Simulation summary

compound, symmetry, method, wavelength (dip in reflectance) [nm], reflectance (dip in reflectance) [%]
Sr2RhZn3Ge4, #115, DFT (r2SCAN), 560, 46
scandium monoxide, #59, DFT (r2SCAN), 400, 13
MnPtGa, #189, DFT (r2SCAN), 740, 47
MgTi2V, #123, DFT (r2SCAN), 650, 50